Calculated properties

Al1 As2 Zr6 [P-62m], (10-10) slab, 6.3-Å-thick slab
functional: HISS
computed E_gap: 0.00 eV